{"formula": "hydroxylated α-Al2O3(0001) (15.3 bridging OH/nm²)", "case": "F atom (bonded to Sn; one of 2 alike) of intact adsorbed SnF4, surface coverage 0.73 nm⁻²", "xc": "r2SCAN+rVV10", "remark": "at best metastable, as a reacted form is lower; a bond of the surface opens", "r(F-Sn) [Å]": 1.91, "perpendicular height above the outermost heavy atom of the adsorbate-free substrate [Å]": 3.6}